Computed values

Within B3LYP-D4/C-PCM, the aqueous-phase reaction of HF with Si(SiH3)(OH)2-SiH3 (Si cluster model) that breaks the Si-Si bond (1 further explicit water, etchant at 1 mol/L, associative path) (remark: this method missed its lab check) is found to have a Gibbs energy rise at 25 °C (between the two points that set ωB97M-V's barrier) of 111.4 kJ/mol.

Within BEEF-vdW on rescaled rev-vdW-DF2 geometries, N diffusion from a deeper to a shallower site at Al/Ru-terminated RuAl(110) (the most weakly bound atom of an adsorbed layer of 5.3 N atoms/nm² (4 per cell), with the others left on the surface, from its most stable site 2.15 to 4.3 Å deep to that up to 2.15 Å deep) (remark: not checked against measurements) is found to have an overall barrier (without zero-point energy) of 1.89 eV.

(Ga, Lu) co-doped layered hexagonal AlN with 4.17% Ga and 4.17% Lu on the cation sites, layers held flat (stress-free, one quasi-random Al44Ga2Lu2N48 cell) was studied in r2SCAN+rVV10, where its effective coordination number of N equals 4.6 and its mean bond length of N equals 1.957 Å.

Within r2SCAN+rVV10//rev-vdW-DF2, dissociation of adsorbed HCOOH into adsorbed HCO and OH on Ir(111) with 1.2 ethylcyclopentadienyl (EtCp) per nm² already adsorbed (1.61 nm² cell) (remark: not checked against measurements) is found to have a reaction energy (each species adsorbed separately) of -0.06 eV.